Simulation summary

Co5Cu3 [R-3m]
functional: PBEsol+DMFT
largest lasting moment of a d shell in the paramagnet: 1.045 μB
largest instantaneous moment of a d shell: 1.650 μB
mass enhancement of the quasiparticles: 2.591

orthorhombic Rh$_{3}$MnSc$_{2}$ [Cmmm, orthorhombic]
functional: PBEsol+DMFT
largest lasting moment of a d shell in the paramagnet: 3.941 μB
largest instantaneous moment of a d shell: 4.044 μB